| crystal | symmetry | system | functional | remark | result |
|---|---|---|---|---|---|
| monoclinic TiVP2S6 | C2 | two-dimensional structure, 2L | PBE+D3(BJ) | doubtful | work function φ 4.26 eV |
| rhombohedral InB3P2Sb2(11-20) surface | R3m | film 7.4 angstroms in thickness | PBE+D3(BJ) | - | E_vac − E_VBM 4.88 eV |
| tetragonal SiS2(110) surface | I-42d | film 6.0 angstroms in thickness | DFT (PBE) | - | conduction band minimum below the vacuum level 4.48 eV |
| rhombohedral Cd4S3Te(11-20) surface | R-3m | film 9.7 angstroms in thickness | r2SCAN meta-GGA | - | work function φ 5.00 eV |
| B2 RuSi(110) surface | - | film 4.2 angstroms in thickness | PET-OMat-S (machine-learned potential) | - | E_surf 1.76 J m⁻² |
| cubic LiPd2Sn(110) surface | Fm-3m | film 6.6 angstroms in thickness | DFT-LDA | doubtful: it includes the strain energy of another functional's geometry | E_surf 1.15 J m⁻² |
| rhombohedral Pt3SeS5 | R3 | two-dimensional structure, 2L | optB88-vdW | doubtful | E_vac − E_VBM 5.72 eV |
| w-InN(10-10) surface | - | film 12.4 angstroms in thickness | rSCAN | - | E_vac − E_VBM 5.32 eV |
| tetragonal AgCu(001) surface | P4/nmm | film 21.5 angstroms in thickness | DFT (PBEsol) | - | calculated band gap 0.00 eV |
| trigonal Cd6Te5Se | P31m | - | DFT (PBE) | - | ΔHf -0.47 eV/atom |
| NiClBr | R3m | - | PBE+D2 | doubtful: it includes the strain energy of another functional's geometry | ΔHf -0.59 eV/atom |
| cubic Cs3RbF4 | Pm-3m | - | DFT (PBEsol) | - | cell parameter a 5.884 Å |
| trigonal NbW2MoSe8 | P3m1 | In_W center (site 2 of 2), substitution level 1/8 | PET-MAD-S 1.6 (machine-learned potential) | doubtful: it includes the strain energy of another functional's geometry | energy of substitution 2.95 eV |
| trigonal GeBi4Te7 | P-3m1 | neutral Ge_i center, relative to the pure elements, supercell of 36 atoms | DFT-LDA | doubtful: it includes the strain energy of another functional's geometry | E_f 1.32 eV |
| orthorhombic Si9C(100) surface | Imm2 | film 7.3 angstroms in thickness | DFT (PBEsol) | - | DOS within ~0.2 eV of EF 0.260 states/eV per atom |
| tetragonal K2BrI(110) surface | P4/mmm | film 8.9 angstroms in thickness | PBE+rVV10L | doubtful: it includes the strain energy of another functional's geometry | E_surf 0.20 J m⁻² |